Compound	Space group	System	Functional	Remark	Result
VN	P$\bar{6}$m2	interstitial ruthenium diffusion	r2SCAN meta-GGA	not checked against measurements; a lower path may be missing	migration barrier (along [001]) 1.12 eV; upper bound on the migration barrier (in all three dimensions) 1.19 eV; solution energy at the highest saddle (against bulk Ru) 13.33 eV; migration barrier as a true interstitial, never resting on a host atom's site 0.80 eV
AlTiN$_{2}$	I4$_{1}$/amd	vacancy-assisted zinc migration, atomically ordered alloy, impurity substituting for nitrogen and paired with a vacant nitrogen site	optB86b-vdW on r2SCAN geometries	not checked against measurements; activation energies built on it missed their lab check	migration barrier (in all three dimensions) 3.32 eV; top of the highest hop in which the guest moves (above the lowest guest-vacancy pair) 0.81 eV
Ti5Si3	P63/mcm	Au migration by the vacancy mechanism, on Ti's site, paired with a vacancy of Ti	optB86b-vdW on r2SCAN geometries	not checked against measurements; activation energies built on it missed their lab check	migration barrier (along [001]) 2.64 eV; upper bound on the migration barrier (in all three dimensions) 3.15 eV; top of the highest hop in which the guest moves (above the lowest guest-vacancy pair) 1.14 eV
the Si adatom on Si-terminated C54 TiSi2(111)	-	top atoms shifted to the lowest form found in the cut's own cell, with a the shortest axis and c the longest	RPBE	the same calculation in r2SCAN missed its lab check on pure metals' adatoms; a lower path may exist; the path runs obliquely to this direction	migration barrier (along [-110]) 0.60 eV; activation energy of diffusion, formation plus migration (along [-110], stoichiometric crystal at 300 °C) 1.20 eV; migration barrier (across [-110]) 0.67 eV; activation energy of diffusion, formation plus migration (across [-110], stoichiometric crystal at 300 °C) 1.26 eV
B1 ZrN	-	V$_{\mathrm{N}}$-mediated S$_{\mathrm{N}}$ diffusion, path: the lowest for long-range travel	DFT (PBEsol)	not checked against measurements	migration barrier 3.92 eV
HfSi	Pnma	interstitial Hf	r2SCAN meta-GGA	this method missed its lab check on diffusion in compounds; its lowest form is Hf on Si's site plus Si interstitial; a lower path may exist	migration barrier (along a) 1.84 eV; activation energy of diffusion, formation plus migration (along a, stoichiometric crystal at 300 °C) 9.88 eV; migration barrier counted from the lowest metastable state on its path (along a) 0.44 eV; migration barrier (along b) 1.76 eV; activation energy of diffusion, formation plus migration (along b, stoichiometric crystal at 300 °C) 9.79 eV; migration barrier counted from the lowest metastable state on its path (along b) 0.36 eV
4H-SiC	-	interstitial chlorine diffusion, path: the lowest for long-range travel within one plane, charge -1	DFT (PBEsol)	not checked against measurements	migration barrier 1.14 eV
wurtzite GaN	P63mc	Ca migration by the interstitial mechanism, path: the lowest for long-range travel within one plane, charge +2	r2SCAN meta-GGA	not checked against measurements	migration barrier 1.29 eV; migration volume (positive if pressure raises the barrier) 1.7 Å³; slope of the migration barrier with tensile biaxial strain in the (001) plane 225 meV/%; slope of the migration barrier with tensile strain under uniaxial stress along [100] (minimum over orientations) 75 meV/%; slope of the migration barrier with tensile strain under uniaxial stress along [100] (maximum over orientations) 77 meV/%